Computed values

compound; space group; case; functional; mean binding energy of the H [eV per atom]; swelling with the H, against the emptied crystal [%]; energy above rivals with all the H removed [meV per atom]; size of the swelling with its H [%]; mean binding energy of H [eV]
La4Al5Si3H4; Pmm2; element: H; PBE; 0.14; 0.3; 6; 0.3; 0.14